formula & symmetry & theory & E$_{surf}$ [J/m^2] \\
\hline
(10$\bar{1}$0) NiAs-type IrSn surface & P6$_3$/mmc, hexagonal & DFT-r2SCAN & 1.32 \\